Computed values

formula; space group; system; method; remark; result
ferroelectric orthorhombic hafnium oxide; -; pair made of a C atom occupying an O lattice site and a C atom occupying an O lattice site (CO–CO), charge +1, spin 1/2, on the O site with 4 Hf at a mean 2.18 Å and the O site with 4 Hf at a mean 2.18 Å, about C1 symmetry, nucleus: Hf with 5 O at 2.03 to 2.22 Å and 2 C at 2.23 to 2.26 Å, 2.23 Å from the atom with the most spin; PBEsol on HSE06 geometries; the electron may be partly the host's own; net spin on the atom (in its Voronoi cell) 0.116 electrons
4H-silicon carbide; -; pair made of a Sc atom occupying a Si lattice site and a vanadium atom occupying a Si lattice site, 4H polytype, charge -1, spin 1/2, on the quasi-cubic site of Si and the quasi-cubic site of Si, about C1 symmetry, nucleus: Si with 4 C at 1.87 to 1.90 Å, 3.05 Å from the atom with the most spin, mean of 2 alike; DD-PBE0 on HSE06 geometries; -; net spin on the atom (in its Voronoi cell) 0.008 electrons
zinc-blende InP; F-43m; Si on In's site next to a vacancy of P, charge +1, spin 1/2, about Cs symmetry, nucleus: In with 4 P at 2.54 to 2.60 Å, 4.02 Å from the atom with the most spin; PBEsol on HSE06 geometries; -; net spin on the atom (in its Voronoi cell) 0.027 electrons
hafnon (hafnium silicate); -; Sc atom occupying a Hf lattice site (ScHf), charge 0, spin 1/2, about C1 symmetry, nucleus: Hf with 8 O at 2.07 to 2.30 Å, 2.16 Å from the atom with the most spin; DD-PBE0 on HSE06 geometries; a lower, rearranged state exists; net spin on the atom (in its Voronoi cell) -0.012 electrons
cubic gallium arsenide; -; W atom occupying a Ga lattice site (WGa), charge +1, spin 1, about Td symmetry, nucleus: W with 4 As at 2.46 Å, part of the defect and with the most spin; PBEsol on HSE06 geometries; -; net spin on the atom (in its Voronoi cell) 1.413 electrons
HfZrO4; Pc; La on Hf's site next to interstitial H, polar orthorhombic phase, Hf and Zr in alternate (001) planes, charge -1, spin 1/2, about C1 symmetry, nucleus: La with 8 O at 2.23 to 2.96 Å and 1 H at 2.46 Å, part of the defect, 3.43 Å from the atom with the most spin; HSE06; this charge is never the stable one; "net spin on the atom (in its Voronoi cell) 0.039 electrons; net p spin on the atom (in its PAW sphere) 0.002 electrons; net d spin on the atom (in its PAW sphere) 0.024 electrons; net f spin on the atom (in its PAW sphere) 0.009 electrons"
beta-silicon nitride; -; Pd atom occupying a Si lattice site (PdSi), charge -1, spin 3/2, about Cs symmetry, nucleus: Si with 4 N at 1.68 to 1.74 Å, 3.09 Å from the atom with the most spin; HSE06; the ground state is unsure; "net spin on the atom (in its Voronoi cell) 0.014 electrons; net s spin on the atom (in its PAW sphere) -0.001 electrons; net p spin on the atom (in its PAW sphere) 0.002 electrons; net d spin on the atom (in its PAW sphere) 0.008 electrons"
hexagonal lanthanum oxide; P-3m1, No. 164; Sb atom occupying a La lattice site (SbLa), charge -1, spin 1/2, about Cs symmetry, nucleus: O with 5 La at 2.43 to 2.82 Å, 2.8 Å from the atom with the most spin; r2SCAN on HSE06 geometries; this charge is never the stable one; net spin on the atom (in its Voronoi cell) 0.063 electrons
rutile tin dioxide; P42/mnm, No. 136; pair made of an Al atom occupying a Sn lattice site and a Ga atom occupying a Sn lattice site (AlSn–GaSn), charge -1, spin 1/2, about Cs symmetry, nucleus: Sn with 6 O at 2.05 to 2.09 Å, 4.79 Å from the atom with the most spin, mean of 2 alike; DD-PBE0 on HSE06 geometries; -; net spin on the atom (in its Voronoi cell) 0.000 electrons
monoclinic ZrO2; P21/c; C on O's site next to Ta on Zr's site, charge 0, spin 1/2, on the O site with 4 Zr at a mean 2.21 Å, about C1 symmetry, nucleus: Zr with 6 O at 2.04 to 2.29 Å and 1 C at 2.35 Å, 2.35 Å from the atom with the most spin; HSE06; this charge is never the stable one; "net spin on the atom (in its Voronoi cell) 0.079 electrons; net s spin on the atom (in its PAW sphere) 0.013 electrons; net p spin on the atom (in its PAW sphere) 0.008 electrons; net d spin on the atom (in its PAW sphere) 0.045 electrons; net f spin on the atom (in its PAW sphere) 0.002 electrons"
diamond cubic silicon; -; pair made of S at a substitutional site and Sn at a substitutional site (SSi–SnSi), charge +1, spin 1/2, about C3v symmetry, nucleus: Si with 4 Si at 2.36 Å, 5.85 Å from the atom with the most spin, mean of 3 alike; r2SCAN on HSE06 geometries; probably depends on the cell's size; net spin on the atom (in its Voronoi cell) 0.005 electrons
wurtzite AlN; P63mc; Os on Al's site, charge +3, spin 1, about C3v symmetry, nucleus: Os with 4 N at 1.86 to 1.90 Å, part of the defect and with the most spin; PBEsol on HSE06 geometries; -; net spin on the atom (in its Voronoi cell) 1.025 electrons
wurtzite GaN; P63mc; Fe on Ga's site next to O on N's site, charge +1, spin 5/2, about Cs symmetry, nucleus: Fe with 3 N at 1.94 Å and 1 O at 2.03 Å, part of the defect and with the most spin; r2SCAN on HSE06 geometries; -; net spin on the atom (in its Voronoi cell) 4.007 electrons
zinc-blende gallium phosphide; F-43m, No. 216; pair made of an O atom occupying a P lattice site and a Si atom occupying a Ga lattice site (OP–SiGa), charge -1, spin 1/2, about C1 symmetry, nucleus: Ga with 4 P at 2.37 to 2.39 Å, 4.25 Å from the atom with the most spin; DD-PBE0 on HSE06 geometries; this charge is never the stable one; net spin on the atom (in its Voronoi cell) 0.029 electrons
zinc-blende SiGe; F-43m; B on Si's site next to interstitial F, an ordered alloy, charge -1, spin 1/2, about C3v symmetry, nucleus: Si with 4 Ge at 2.36 to 2.40 Å, 2.36 Å from the atom with the most spin, mean of 3 alike; PBEsol on HSE06 geometries; "this charge is never the stable one; probably depends on the cell's size"; net spin on the atom (in its Voronoi cell) 0.037 electrons
theta-alumina; -; pair made of a F atom occupying an O lattice site and a F atom occupying an O lattice site (FO–FO), charge -1, spin 1/2, on the O site with 3 Al at a mean 1.83 Å and the O site with 3 Al at a mean 1.79 Å, about C1 symmetry, nucleus: F with 3 Al at 1.96 to 2.02 Å and 1 F at 2.14 Å, part of the defect, 1.98 Å from the atom with the most spin; r2SCAN on HSE06 geometries; -; net spin on the atom (in its Voronoi cell) 0.028 electrons